DFT results

compound & symmetry & functional & remark & barrier to splitting gaseous CO2 in r2SCAN [eV] \\
\hline
(010) orthorhombic SrTh$_3$As$_4$ surface & Pmmm & r²SCAN & on the ThAs side of (010), with the saddle 0.73 eV below the gas & 0.00 \\
(11-20) rhombohedral NbW$_4$ surface & R-3m & r²SCAN & on (11−20), with the saddle 1.56 eV below the gas & 0.00 \\
(01-11) trigonal TiTaN surface & P3m1 & r²SCAN & on the TiN side of (01−11) & 0.00 \\